Calculations on pyrope garnet Al2Mg3Si3O12 with r2SCAN yield an abs(CQ) for Al of 0.988 MHz, a maximum aluminum nuclear quadrupole resonance (NQR) frequency of 0.296 MHz, an electric field gradient (EFG) Vzz at silicon nuclei of -1.96 ×10²¹ V/m², an asymmetry parameter of the electric field gradient at Si of 0.00, an electric field gradient (EFG) Vzz at oxygen nuclei of 5.63 ×10²¹ V/m² and an asymmetry parameter of the electric field gradient at O of 0.35.
With r2SCAN, we obtain for Al2Ge2O7 [P21/c] an abs(CQ) for Ge of 38.8 MHz and a maximum germanium nuclear quadrupole resonance (NQR) frequency of 6.15 MHz.
With r2SCAN, we obtain for NiTi2Sb2 [P63/mmc] an abs(CQ) for Ni of 12.6 MHz and a maximum nickel nuclear quadrupole resonance (NQR) frequency of 6.30 MHz.
Calculations on AlCuV2 [I4/mmm] with r2SCAN yield an abs(CQ) for Cu of 26.9 MHz, a maximum copper nuclear quadrupole resonance (NQR) frequency of 13.4 MHz, an electric field gradient (EFG) Vzz at aluminum nuclei of -2.40 ×10²¹ V/m², an asymmetry parameter of the electric field gradient at Al of 0.00, an abs(CQ) for Al of 8.51 MHz and a maximum aluminum nuclear quadrupole resonance (NQR) frequency of 2.55 MHz.
With r2SCAN+rVV10, we obtain for Ag2CaSrSb2 [P-3m1] an abs(CQ) for Ca of 0.218 MHz, a maximum calcium nuclear quadrupole resonance (NQR) frequency of 0.047 MHz, an electric field gradient (EFG) Vzz at silver nuclei of 14.4 ×10²¹ V/m², an asymmetry parameter of the electric field gradient at Ag of 0.00, an electric field gradient (EFG) Vzz at antimony nuclei of -12.2 ×10²¹ V/m² and an asymmetry parameter of the electric field gradient at Sb of 0.00.
Calculations on Ga2PdMgBa [Imm2] with r2SCAN yield an abs(CQ) for Mg of 4.57 MHz, a maximum magnesium nuclear quadrupole resonance (NQR) frequency of 1.36 MHz, an electric field gradient (EFG) Vzz at palladium nuclei of 10.9 ×10²¹ V/m², an asymmetry parameter of the electric field gradient at Pd of 0.08, an abs(CQ) for Pd of 175 MHz and a maximum palladium nuclear quadrupole resonance (NQR) frequency of 52.3 MHz.
With r2SCAN, we obtain for AlScMnS4 [Imma] an abs(CQ) for Sc of 7.64 MHz, a maximum scandium nuclear quadrupole resonance (NQR) frequency of 1.60 MHz, an electric field gradient (EFG) Vzz at aluminum nuclei of -0.61 ×10²¹ V/m², an asymmetry parameter of the electric field gradient at Al of 0.70, an abs(CQ) for Al of 2.17 MHz and a maximum aluminum nuclear quadrupole resonance (NQR) frequency of 0.603 MHz.
With r2SCAN+rVV10, we obtain for FrAtBr2 [R-3m] an abs(CQ) for Br of 325 MHz and a maximum bromine nuclear quadrupole resonance (NQR) frequency of 163 MHz.